Computed values

r²SCAN+U gives Li2FeF4 (space group Cmcm) a density of 3.72 g/cm³ and an energy above competing phases of 58 meV/atom.

r²SCAN+U gives iron(III) fluoride (space group I41/amd) a formation energy of -2.48 eV per atom. Measurements on FeF3 (R-3c) find a formation enthalpy of -1042 kJ/mol (298 K).

hybrid DFT (HSE06) predicts that Ac4Ni3Pt2Hf5Ge4As2F10 (space group R3m) has a formation energy of -2.51 eV per atom.

DFT (r2SCAN) predicts that InGaTiO5 (space group Pnma) has a computed least direct gap of 3.07 eV.